First-principles data

BEEF-vdW run on trigonal Hf3S5Te in P31m, trigonal, neutral tellurium-on-sulfur antisite (Te_S) (site 1 of 2), 27 atoms per supercell, pure elements as reference (remark: doubtful: it includes the strain energy of another functional's geometry) finished: E_form = 1.56 eV
SevenNet-0 (machine-learned potential) run on MgSnSb in P1, neutral Mg-on-Sn antisite (site 2 of 2), 24-atom cell, from the pure elements (remark: doubtful) finished: E_form = 0.07 eV
PET-OMat-S (machine-learned potential) run on cubic NaTl2AlF6 in Fm-3m, cubic, neutral aluminum vacancy (V_Al), 40 atoms per supercell, pure elements as reference finished: E_form = 12.07 eV
MACE-MPA-0 (machine-learned potential) run on CsLiCd3O4 in Cm, neutral Cd vacancy (site 1 of 3), 27-atom cell, from the pure elements finished: E_form = 3.36 eV
PBEsol run on trigonal In5Ga3As8 in P3m1, trigonal, neutral arsenic vacancy (V_As) (next to 4 In), 32 atoms per supercell, pure elements as reference finished: E_form = 2.04 eV
HSE06 run on trigonal Cd3Zn3S2Se4 in P3m1, trigonal, neutral cadmium-on-zinc antisite (Cd_Zn) (next to 3 S and 1 Se), 48 atoms per supercell, pure elements as reference finished: E_form = 0.06 eV
PET-MAD-S 1.6 (machine-learned potential) run on tetragonal Mo4Al3 in I4/mmm, tetragonal, neutral molybdenum vacancy (V_Mo) (next to 6 Al and 8 Mo), 35-site supercell, μ_Al at the Al-rich limit finished: E_form = 2.58 eV
PBEsol run on orthorhombic Ca6Zn5Ga in Cmmm, orthorhombic, neutral zinc vacancy (V_Zn) (site 1 of 3), 36 atoms per supercell, pure elements as reference finished: E_form = 0.67 eV
HSE06 run on HfCoSi in P4/nmm, neutral Si interstitial, 24-atom cell, from the pure elements (remark: doubtful: it includes the strain energy of another functional's geometry) finished: E_form = 3.32 eV
AM05 run on Hg7Se2Te5 in Cm, neutral Hg vacancy (site 7 of 7), 42-atom cell, from the pure elements (remark: doubtful: it includes the strain energy of another functional's geometry) finished: E_form = 1.72 eV
LDA run on Y5Bi4S in I4/m, neutral Bi vacancy, 30-atom cell, from the pure elements (remark: doubtful: it includes the strain energy of another functional's geometry) finished: E_form = 3.43 eV
LDA run on tetragonal WRuCo2 in P4/mmm, tetragonal, neutral tungsten-on-ruthenium antisite (W_Ru), 32 atoms per supercell, pure elements as reference (remark: doubtful: it includes the strain energy of another functional's geometry) finished: E_form = 0.40 eV
PBEsol run on monoclinic Ga5BAs6 in Cm, monoclinic, neutral arsenic vacancy (V_As) (site 3 of 6), 72 atoms per supercell, pure elements as reference (remark: doubtful) finished: E_form = 2.54 eV
HSE06 run on orthorhombic InAu2Bi in Pmmn, orthorhombic, neutral gold-on-bismuth antisite (Au_Bi), 32 atoms per supercell, pure elements as reference (remark: doubtful: it includes the strain energy of another functional's geometry) finished: E_form = 0.52 eV
HSE06 run on monoclinic La4CoSnBi in P21/m, monoclinic, neutral tin vacancy (V_Sn), 28 atoms per supercell, pure elements as reference (remark: doubtful: it includes the strain energy of another functional's geometry) finished: E_form = 3.11 eV
LDA run on orthorhombic GaAl5P3As3 in Pmm2, orthorhombic, neutral phosphorus vacancy (V_P) (site 3 of 3), 24 atoms per supercell, pure elements as reference (remark: doubtful: it includes the strain energy of another functional's geometry) finished: E_form = 3.54 eV